Compound  Theory  Remark  Result
YOF(0001)/BaAl2O4(0001) stack  r²SCAN+rVV10  -  separation work 1.16 J/m2; d_min (film–substrate) 1.77 Å; interfacial dipole -0.16 eV
hexagonal MoS2(0001)/AlAs(110) stack  r²SCAN+rVV10  -  separation work 0.25 J/m2; d_min (film–substrate) 3.45 Å; interfacial dipole 0.14 eV
Ag(001) in contact with HfO2(001) (tetragonal zirconia structure)  r²SCAN+rVV10  this method failed a lab check: a work of adhesion's change between two substrates  ideal work of separation (W_sep) 0.70 J/m2; work of adhesion (capped at twice the metal surface energy) 0.70 J/m2; θc 117 deg
MnPd(001)/Ar(100) stack  r²SCAN+rVV10  this method failed a lab check: work of separation  separation work 0.21 J/m2
NbAs(103)/Mg3BN3(10-10) stack  r²SCAN+rVV10  this method failed a lab check: work of separation  separation work 1.34 J/m2
BaSrTi2O6(100) [perovskite (110)]/ScPdSb(110) stack  r²SCAN+rVV10  -  separation work 1.59 J/m2; d_min (film–substrate) 1.95 Å; interfacial dipole -0.26 eV
OsSi(100)/BaMg2Sb2(10-11) stack  r²SCAN+rVV10  -  separation work 1.95 J/m2; d_min (film–substrate) 2.67 Å; interfacial dipole 1.36 eV
Zn(0001)/Sr3GeO(010) stack  r²SCAN+rVV10  this method failed a lab check: work of separation  separation work 0.96 J/m2
Re(0001) on Sr2TiO4(001) (K2NiF4 structure)  r²SCAN+rVV10  the interface didn't stay intact; this method failed a lab check: a work of adhesion's change between two substrates  ideal work of separation (W_sep) 1.33 J/m2; work of adhesion (capped at twice the metal surface energy) 1.33 J/m2; θc 126 deg
F-43m CuBr(110) on I-42d ZnGeAs2(110)  r²SCAN+rVV10  -  separation work 0.85 J/m2; closest approach of atoms across the junction 2.28 Å; interfacial dipole 0.16 eV
Fd-3m YPt2(100) on P-3m1 SrMg2As2(0001)  r²SCAN+rVV10  this method failed a lab check: work of separation  separation work 2.02 J/m2
AgAuF4(112)/YF3(101) stack  r²SCAN+rVV10  -  separation work 0.63 J/m2; d_min (film–substrate) 2.21 Å; interfacial dipole -0.42 eV
Ca2SiO4(100)/KI(110) stack  r²SCAN+rVV10  -  separation work 1.04 J/m2; d_min (film–substrate) 2.77 Å; interfacial dipole -0.63 eV
P4/nmm LaCuOS(001) on Cm InGa3N4(010) [wurtzite (11-20)]  r²SCAN+rVV10  -  separation work 2.03 J/m2; d_min (film–substrate) 1.92 Å; interfacial dipole 0.00 eV
Cr3C2(001)/CaNb2O6(100) stack  r²SCAN+rVV10  this method failed a lab check: work of separation  separation work 1.87 J/m2
WN(0001)/Ag(111) stack  r²SCAN+rVV10  -  separation work 3.72 J/m2; d_min (film–substrate) 2.89 Å; contact potential difference Φ(film) − Φ(substrate) 0.78 eV